DFT results

[DFT-PBEsol] VMoN2(10-10) (P-3m1, trigonal), d_slab = 9.6 Å: DOS near EF (about ±0.2 eV) = 0.487 states/eV per atom